Calculated properties

Q: What does r²SCAN give for Sc6Sn2Sb [P-62m]?
A: The reflectance (450 nm) is 44 %, the reflectance (550 nm) is 43 %, the reflectance (633 nm) is 47 % and the reflectance (650 nm) is 47 %.

Task: estimate the r2SCAN+U shifted to the HSE06 gap result for SrMgCo(PO$_4$)$_2$ [#2].
Answer: refractive index at 589 nm (at 33° from b) 1.67, refractive index at 589 nm (at 34° from c) 1.69 and refractive index at 589 nm (at 54° from a) 1.70

Task: estimate the r²SCAN result for YBi2IrO8 [Cmmm].
Answer: states at the Fermi level 0.21 per eV per atom

Q: What does r²SCAN give for Sc$_3$Cu$_2$In$_3$ [#189]?
A: The electrons per atom (filled shells, Sc 3d) is 1.9, the band centre from the Fermi level (filled shells, Sc 3d) is -1.78 eV, the electrons per atom (filled shells, Cu 3d) is 9.7, the band centre from the Fermi level (filled shells, Cu 3d) is -3.49 eV, the electrons per atom (filled shells, In 5s) is 1.2 and the band centre from the Fermi level (filled shells, In 5s) is -5.92 eV.

Q: What does r²SCAN give for ZnTe$_6$O$_{13}$ [#148]?
A: The electrons per atom (filled shells, O 2p) is 5.0 and the band centre from the valence band top (filled shells, O 2p) is -2.91 eV.

Q: What does r²SCAN give for Sr$_2$IrPt$_3$As$_4$ [#115]?
A: The nearest neighbours (Pt–As) is 2.51 Å, the nearest neighbours (Ir–As) is 2.56 Å and the nearest neighbours (Sr–As) is 3.31 Å.

Task: estimate the r²SCAN result for BaAu3Si2 [C2/m].
Answer: bulk modulus 78 GPa

Q: What does r²SCAN give for Co8Si [I4/mmm]?
A: The magnetic moment is 1.5 μB/atom.